Simulation summary

r2SCAN run on orthorhombic YPtSi2 (#71) finished: modulus of elasticity in shear = 77.3 GPa, Young modulus = 196 GPa, Poisson ratio = 0.27, density = 7.85 g/cm3, K = 139 GPa, AU = 0.36
r²SCAN+rVV10 run on Ba5InI4 (I4/m) finished: NN Ba–In separation = 3.38 angstrom, NN Ba–I separation = 3.52 angstrom
r2SCAN run on tetragonal YPd6Cu (#123) finished: average volume per atom = 15.7 Å^3/atom
r²SCAN+rVV10 run on monoclinic CaAg2GeBr6 (#15) finished: average Bader charge of Ag = 0.49 e, average Bader charge of Ca = 1.56 e, average Bader charge of Ge = 1.01 e, average Bader charge of Br = -0.59 e